MS-B86bl gives CuGaSeS (space group #9) a formation energy of -0.44 eV per atom. HSE06 gives ordered Mg$_{0.4}$Cd$_{0.4}$Zn$_{0.2}$S (space group #8) a mean electron effective mass of 0.22 electron masses. evGW@r²SCAN predicts that orthorhombic Cd$_{2}$SnO$_{4}$ (+0.75% uniaxial deformation along [001]) has a computed band gap of 1.95 eV. LDA gives Mg4TaVAs6 (space group Cm) (remark: doubtful: it includes the strain energy of another functional's geometry) a formation energy of -0.18 eV per atom. r2SCAN predicts that TiRhCu (space group #15) (biaxially strained by +1.5% in the (010) plane) has a density of states within about 0.2 eV of the Fermi level of 0.468 states/eV per atom, an energy relative to the unstrained cell of 6.502 meV/atom and a mean in-plane stress, positive in tension of 4.851 GPa. HSE06 predicts that Al$_{2}$B$_{4}$AsP$_{3}$Sb$_{2}$ (space group #8) has a volume of 17.0 Å³ per atom. PET-OMAD-S (machine-learned potential) gives WP (space group #187) a bulk modulus of 244 GPa. r²SCAN+rVV10 predicts that Pt3SSe2Te3 (space group P3m1) (remark: without LO-TO splitting) has a highest zone-center phonon frequency of 282 cm⁻¹.